| compound | system | method | remark | Gibbs free energy of the first transition state (Si-O bond formation) relative to the separated reactants at 25 °C [kJ mol⁻¹] | ΔG‡(TS2, H transfer) measured from the separated reactants at 25 °C [kJ mol⁻¹] |
|---|---|---|---|---|---|
| Si–O bond scission in Si(OH)3-OSiH3, a molecular model of SiO2, via acidic hydrolysis with H3O⁺ in water | 4 extra explicit H2O, [etchant] = 1 M, associative pathway | r2SCAN-D4/SMD//B3LYP-D4 | this method missed its lab check; in ωB97M-V/SMD it lies below a neighboring minimum, so is no barrier from that side; probably too high, as the hydronium must stay beside the bond | 61.0 | 73.8 |